Computed values

GeSi2C2Sn (space group P3m1) by PBE+D3(BJ) (remark: doubtful: it includes the strain energy of another functional's geometry) -> heat of formation 0.45 eV atom⁻¹
PtPdSe2S2 (space group P-1, triclinic) by PBEsol -> heat of formation -0.29 eV atom⁻¹